Computed values

According to rev-vdW-DF2//r2SCAN+rVV10, the reaction O-Co(iPr-amd)* + H2S → O-Co(SH)* + HiPr-amd (co-reactant's ligand exchange; following O-H* + Co(iPr-amd)2 → O-Co(iPr-amd)* + HiPr-amd; the grafted Co is bonded to one O and one OH of the surface; iPr-amd = N,N'-diisopropylacetamidinato) on α-cristobalite SiO2(101) with single silanols (one OH per surface Si) at 4.9 per nm² (1.63 nm² cell) (remark: not checked against measurements; the reference surface isn't in its lowest form; the reference surface relaxed to a lower form) has an adsorption energy before reaction (negative if bound) of -0.45 eV, a reaction energy (from the separated reactants to the separated products) of 0.23 eV, a reaction energy (from the separated reactants to the separated products, at the best site found) of 0.18 eV, a reaction energy (from the separated reactants to the adsorbed products, before desorption) of -0.94 eV and a desorption energy of the gaseous product of 1.18 eV.